HSE06 hybrid DFT gives orthorhombic KRbAg2O4 [No. 38] (remark: doubtful: it includes the strain energy of another functional's geometry) an energy of mixing from RbAgO2 and KAgO2 in the Cmcm structure of 4.530 meV/atom.